DFT results

When Fe3SnCd2 (P4/mmm) is calculated with PBEsol+DMFT, the largest lasting moment of a d shell in the paramagnet is 2.346 μB and the largest instantaneous moment of a d shell is 2.563 μB.
We ran PBEsol+DMFT on K2VFCl4 (P4/mmm) and found that its largest lasting moment of a d shell in the paramagnet is 2.010 μB and its largest instantaneous moment of a d shell is 2.195 μB.
We ran PBEsol+DMFT on Fe2Co2Al3Si (P4/mmm) (+1% uniaxial strain along [001]) and found that its largest lasting moment of a d shell in the paramagnet is 0.421 μB, its largest instantaneous moment of a d shell is 1.659 μB and its mass enhancement of the quasiparticles is 1.529.
We ran PBEsol+DMFT on trigonal PtCo₂Pd (P3m1) (same cell size and shape as FeCo₂Pd) and found that its largest lasting moment of a d shell in the paramagnet is 1.002 μB, its largest instantaneous moment of a d shell is 1.690 μB and its mass enhancement of the quasiparticles is 2.244.
We ran PBEsol+DMFT on tetragonal Co₄N₃ (I4/mmm) and found that its largest lasting moment of a d shell in the paramagnet is 0.413 μB, its largest instantaneous moment of a d shell is 1.571 μB and its mass enhancement of the quasiparticles is 1.603.
We ran PBEsol+DMFT on rhombohedral AgNi₂IO₆ (R3) (+1% (0001) biaxial strain) (remark: not the ground state) and found that its largest lasting moment of a d shell in the paramagnet is 1.908 μB and its largest instantaneous moment of a d shell is 1.936 μB.
We ran PBEsol+DMFT on K2ZnCoH6 (P-3m1) and found that its largest lasting moment of a d shell in the paramagnet is 0.328 μB, its largest instantaneous moment of a d shell is 1.265 μB and its mass enhancement of the quasiparticles is 1.414.
When trigonal PbMn₂Cl₆ (P3̄1m) (+2% strain along [0001], no Poisson relaxation) is calculated with PBEsol+DMFT, the largest lasting moment of a d shell in the paramagnet is 4.853 μB and the largest instantaneous moment of a d shell is 4.868 μB.
When FeCuGe (Cmcm) is calculated with PBEsol+DMFT, the largest lasting moment of a d shell in the paramagnet is 1.278 μB, the largest instantaneous moment of a d shell is 2.082 μB and the mass enhancement of the quasiparticles is 3.011.
When monoclinic Hf₂CoSi₂ (C2/m) is calculated with PBEsol+DMFT, the largest lasting moment of a d shell in the paramagnet is 0.185 μB, the largest instantaneous moment of a d shell is 1.379 μB and the mass enhancement of the quasiparticles is 1.188.
When orthorhombic RhMoO₅ (Amm2) (at 2 GPa) is calculated with PBEsol+DMFT, the largest lasting moment of a d shell in the paramagnet is 0.166 μB, the largest instantaneous moment of a d shell is 1.547 μB and the mass enhancement of the quasiparticles is 1.126.
We ran PBEsol+DMFT on orthorhombic perovskite strontium molybdate(IV) (Imma) and found that its largest lasting moment of a d shell in the paramagnet is 0.475 μB, its largest instantaneous moment of a d shell is 1.763 μB and its mass enhancement of the quasiparticles is 1.502.